Simulation summary

an O vacancy near the interface of monoclinic HfO2(001) on amorphous SiO2, 1.5 Å into the monoclinic HfO2 from interface 1 | HSE06 (remark: one site in one model; shallow levels aren't counted) | preferred charge state with E_F at the top of the valence band of monoclinic HfO2 2 e | charge state of lowest formation energy, Fermi level at the CBM of monoclinic HfO2 -1 e